compound & space group & system & functional & result \\
\hline
luzonite Ga0.75Al0.25As & - & substitutional bismuth impurity at the gallium site (Bi_Ga), ordered alloy & DFT (r2SCAN) & Bader charge of the Bi atom (defect charge +2) 0.62 e; Bader charge of the Bi atom (defect charge +1) 0.66 e; Bader charge of the Bi atom (defect charge 0) 0.70 e \\
rutile MgF2 & P42/mnm & Bi on Mg's site & DFT (r2SCAN) & Bader charge of the Bi atom (defect charge +2) 2.58 e; Bader charge of the Bi atom (defect charge +1) 2.29 e; Bader charge of the Bi atom (defect charge 0) 1.62 e; Bader charge of the Bi atom (defect charge -1) 0.90 e; Bader charge of the Bi atom (defect charge -2) 0.18 e; Bader charge of the Bi atom (defect charge -3) -0.55 e \\